Simulation summary

formula; system; functional; remark; stored energy of the relaxed damage [eV]
SiO2; recoiling O atom, α-quartz structure, bonded to 2 Si, 180-atom cell at 0 K, kicked along [-0.78 1 -0.22 -0.16], 89° from pointing at a bonded neighbour, on a line that passes 0.8 Å from the O atom 3.5 Å ahead, one trajectory after a recoil of 13.1 eV; PBEsol on r²SCAN geometries; not checked against measurements; 7.45